Calculated properties

r2SCAN+rVV10 gives 1T-platinum(IV) sulfide (P-3m1) a lowest optical phonon at the zone centre (negative if imaginary) of 304.5 cm⁻¹.